{"compound": "ordered MgGeAs₁.₅P₀.₅", "space_group": "C2, No. 5", "method": "DFT (r2SCAN)", "electronic dielectric permittivity εel (r2SCAN meta-GGA)": 9.58}
{"compound": "Li2HfO3", "space_group": "Cmmm", "method": "r2SCAN, harmonic", "r2SCAN-calculated lowest optical vibrational frequency at Γ (minus sign for imaginary modes) [cm^-1]": 217, "ω_max(Γ) (r2SCAN, no LO-TO splitting) [cm^-1]": 657, "r2SCAN minimum phonon frequency ω_min over cell-doubling modes (< 0 if imaginary) [cm^-1]": 13, "softest unstable phonon frequency calculated with the r2SCAN functional (negative, or 0 if there is none) [cm^-1]": 0, "upper limit of the r2SCAN phonon spectrum [cm^-1]": 802, "average phonon frequency ⟨ω⟩ calculated with r2SCAN [cm^-1]": 368}
{"compound": "SrPd2Sn4", "space_group": "Cmcm", "system": "(201) surface", "method": "r2SCAN+rVV10", "E_vac − EF [eV]": 4.0}
{"compound": "CuRhBa₂", "space_group": "P6₃/mmc, No. 194", "method": "G0W0@r2SCAN", "G0W0 electron lifetime at 2 eV [fs]": 3.32, "inelastic mean free path (IMFP) of 2 eV electrons from G₀W₀ [nm]": 1.0, "inelastic mean free path (IMFP) of 5 eV electrons from G₀W₀ [nm]": 0.4, "hot-hole lifetime at 2 eV (G0W0) [fs]": 3.2, "hole λ_inel (2 eV, G₀W₀) [nm]": 0.4}
{"compound": "SnMgAsP", "space_group": "I2₁2₁2₁, No. 24", "method": "r2SCAN+rVV10", "mass density [g/cc]": 3.97, "E_compound − E_competing phases [meV per atom]": 3, "atomisation energy per atom [eV/atom]": 3.37}
{"compound": "Nb3Rh7", "space_group": "Cmmm", "system": "(010) surface", "method": "DFT (r2SCAN)", "surface energy γ [J m⁻²]": 2.7}
{"compound": "HgCaO₂", "space_group": "R-3m, No. 166", "method": "a fit to the RPA's screening (on r2SCAN's bands)", "screening wavenumber [Å⁻¹]": 1.34}
{"compound": "GaLa₃Se₆", "space_group": "Cmc2₁, No. 36", "method": "DFT (r2SCAN)", "lattice thermal conductivity along the most conductive direction at room temperature (BTE, r2SCAN) [W/mK]": 2.16}
{"compound": "Al₂SiTe", "space_group": "I-42d, No. 122", "system": "gap: HSE06, wavelength: 1550, thickness: 500", "method": "HSE06 (with r2SCAN's spin-orbit coupling added)", "calculated band gap including spin-orbit coupling [eV]": 1.47, "calculated difference between the minimum direct and fundamental band gaps including spin–orbit coupling [eV]": 0.00}
{"compound": "ordered Ba₀.₅Sr₀.₅TiO₃", "space_group": "I4mm, No. 107", "system": "element: O, hole: whole", "method": "r2SCAN, with a whole hole", "first inflection point of the O K-edge with a full core hole [eV]": 530.1, "energy of the first absorption maximum at the oxygen K edge in the full-core-hole (FCH) approximation [eV]": 530.7, "O K-edge XANES first-peak cross section (full core hole) [Mb]": 0.653, "energy of the strongest O K-edge peak (full core hole) [eV]": 535.1}
{"compound": "TaNaN₂", "space_group": "R-3m, No. 166", "method": "hybrid DFT (HSE06)", "calculated VBM–CBM gap [eV]": 2.2}
{"compound": "L-Ta₃LiO₈", "method": "DFT (r2SCAN)", "shear modulus G [GPa]": 71, "elastic modulus [GPa]": 178}